rev-vdW-DF2 run on elementary step cyclo[C(CHC)CHCHCHCHCH]* + O* -> cyclo[C(CHC)CHCCHCHCH]* + OH* on the Ru(0001) surface finished: C-H bond length in the transition state (breaking bond) = 1.56 Å, H–O distance in the transition state, forming bond = 1.18 Å, imaginary frequency of the transition state (magnitude, rigid slab) = 1262 1/cm, transition-state net Bader charge of the adsorbate = -1.68 e, ZPE correction to the forward barrier = -0.17 eV
rev-vdW-DF2 run on formation of cyclo[C(CH2CH3)CH2CH2CH2CH]* and H* from cyclo[C(CH2CH3)CH2CH2CH2CH2]* on the Rh(111) facet finished: C-H bond length in the transition state (breaking bond) = 1.18 Å, imaginary frequency of the transition state (magnitude, rigid slab) = 100 1/cm, transition-state net Bader charge of the adsorbate = 0.05 e, ZPE correction to the forward barrier = -0.04 eV